DFT results

Compound	Space group	Method	Mean distance from the Si site to its 9 nearest neighbours [Å]
yttrium scandium aluminum silicide YSc$_{3}$Al$_{4}$Si$_{4}$	Cm, No. 8	DFT-r2SCAN	2.753